Simulation summary

PET-OMAD-S (machine-learned potential) gives ordered InP0.5As0.5 in P-4m2, No. 115 (pressurized to 0.5 GPa) (remark: without LO-TO splitting) a highest zone-center phonon of 301 cm⁻¹.

CHGNet 0.3.0 (machine-learned potential) gives CoNi3Si4 in Pm, No. 6 (+3% biaxial strain parallel to (010)) (remark: doubtful: it relaxed to a cell whose proportions differ from the given one's by over 8%) a volume of 12 Å³ per atom.

r2SCAN gives D022 HfAl3 a density of states within about 0.2 eV of the Fermi level of 0.296 states/eV per atom, a mean Fermi velocity of 6.936 10⁵ m/s, a shear modulus (Hill average) of 93.64 GPa, a Young's modulus (Hill average) of 221.4 GPa, an elastic constant C11 of 206.7 GPa and an elastic constant C12 of 94.42 GPa.

vdW-DF-cx predicts that V2SSe3 in P3m1 (on the lattice of Mo2SSe3) has a magnetic moment of 0.3 μB per atom.

LDA gives In2Ga2SSe3 in P3m1 a calculated band gap of 0.4 eV.

rVV10 gives Sn2AsBr in Amm2, No. 38 a formation energy of -0.3 eV per atom.

Experiment gives BAs (F-43m) a smallest direct gap of 4.12 eV (298 K, ellipsometry). HSE06 gives cubic BAs in F-43m, No. 216 a calculated smallest direct gap of 4.184 eV.

SCAN predicts that FeCo3 in P4/mmm has a density of states within about 0.2 eV of the Fermi level of 0.619 states/eV per atom, a mean Fermi velocity of 4.403 10⁵ m/s, a spin polarisation near the Fermi level of -56.67 %, a largest spin moment on one atom of 2.765 μB and an energy relative to the Cmmm structure of 17.79 meV/atom.